Simulation summary

1. ZrTaPtZn (space group P4mm, tetragonal): r²SCAN formation energy -0.4 eV/atom
2. cubic perovskite RbZnF3 (space group Pm-3m), +1.5% biaxial strain in the (111) plane, other dimensions held: GGA-PBE mean electron effective mass 0.42 m_e
3. SnSi4Ge5 (space group I-4m2, tetragonal), +1% axial strain in the [001] direction: GGA-PBE theoretical band gap 0.4 eV
4. rock-salt ZrN (space group Fm-3m, cubic): GGA-PBE density of states within about 0.2 eV of the Fermi level 0.329 states/eV per atom, mean Fermi velocity 10.26 10⁵ m/s
5. YInAlN3 (space group P4mm, tetragonal), P = 3 GPa: GGA-PBEsol lattice constant a 3.277 Å, lattice constant c 13.27 Å, density 6.357 g/cm³, mean distance to the nearest neighbour 2.130 Å, shortest distance from N to its first shell of neighbours 2.025 Å, longest distance from N to its first shell of neighbours 2.578 Å
6. Ba3SnTi2O9 (space group P4/mmm, tetragonal): PET-OMat-S (machine-learned potential) volume 14 Å³/atom
7. Cu: RPBE density of states within about 0.2 eV of the Fermi level 0.311 states/eV per atom, mean Fermi velocity 10.80 10⁵ m/s, shear modulus (Hill average) 46.85 GPa, Young's modulus (Hill average) 124.8 GPa, elastic constant C11 156.3 GPa, elastic constant C12 107.5 GPa; vs observed: shear modulus = 45 GPa (approximate), Young's modulus = 124 GPa (wire), C11 = 168 GPa (fcc, single crystal), C12 = 122.1 GPa (fcc)
8. B12GeC2 (space group Cm, monoclinic), -1.2% axial strain in the [001] direction: GLLB-SC hole mass (harmonic mean over directions) 0.743 m_e
9. sulvanite Cu3VS4 (space group P-43m, cubic): GGA-PBEsol density 4.043 g/cm³, mean distance to the nearest neighbour 2.235 Å, lattice constant a 5.335 Å, mean distance from the S site to its 4 nearest neighbours 2.261 Å; vs observed: density = 4 g/cm³ (sulvanite, specific gravity), a = 5.37 Å
10. FeAu7 (space group Fm-3m, cubic): PET-OMat-S (machine-learned potential) (remark: not the ground state) formation energy 0.1 eV/atom
11. InAl2PAs2 (space group Imm2, orthorhombic), (010) biaxial strain, ε = +2.4%: PET-MAD-S 1.6 (machine-learned potential) volume 25 Å³/atom
12. SiGe (space group P1), at 2.5 GPa: Tersoff (force field) (remark: doubtful: it relaxed to a cell whose proportions differ from the given one's by over 8%) lowest optical phonon at the zone centre (negative if imaginary) 116.3 cm⁻¹
13. InTe (space group R3m, rhombohedral): r2SCAN+D3(BJ) formation energy -0.4 eV/atom; vs observed: InTe (I4/mcm): formation enthalpy = -17.2 kcal/mol (298 K)
14. FeSe, two-dimensional crystal, uniaxial strain of -2% parallel to the shortest primitive vector: r²SCAN (remark: doubtful) density of states within about 0.2 eV of the Fermi level 0.693 states/eV per atom
15. InSc2BN4 (space group P3m1, trigonal): r²SCAN volume 13 Å³/atom
16. Ag6GeCrS8 (space group Pm, monoclinic), (010) biaxial strain, ε = +2%: GGA-PBEsol energy relative to the unstrained cell 4.061 meV/atom, mean in-plane stress, positive in tension 1.559 GPa
17. V2GaN (space group P63/mmc), -2% uniaxial strain along [0001]: CHGNet 0.3.0 (machine-learned potential) energy relative to the unstrained cell 1.656 meV/atom, uniaxial stress, positive in tension -1.474 GPa
18. Ca2P (space group R-3m, rhombohedral), (0001) biaxial strain, ε = -1.5%: PBE+D3(BJ) volume 32 Å³/atom
19. MgBe2N2 (space group P-3m1, trigonal): PBEsol+D3 bulk modulus 201 GPa
20. beta-quartz SiO2: r²SCAN (remark: doubtful) hole mass (harmonic mean over directions) 2.777 m_e
21. HfZr2NbO8 (space group Pmm2), +1.6% uniaxial strain along [001]: GGA-PBE (remark: doubtful) density of states within about 0.4 eV of the Fermi level 0.262 states/eV per atom
22. MoReS4, two-dimensional crystal, ε_biax = +1.6% in plane: CHGNet 0.3.0 (machine-learned potential) (remark: without LO-TO splitting) highest zone-center phonon frequency 416 cm-1
23. MgZn4O5 (space group R3m, rhombohedral): rigid-ion Morse (force field) shear modulus (Hill average) 36.22 GPa, Young's modulus (Hill average) 100.3 GPa, elastic constant C11 216.4 GPa, elastic constant C12 118.1 GPa, elastic constant C13 100.4 GPa, elastic constant C33 233.7 GPa
24. Heusler MnCo2Sb (space group Fm-3m, cubic): r²SCAN mean Fermi velocity 8.383 10⁵ m/s, largest spin moment on one atom 3.616 μB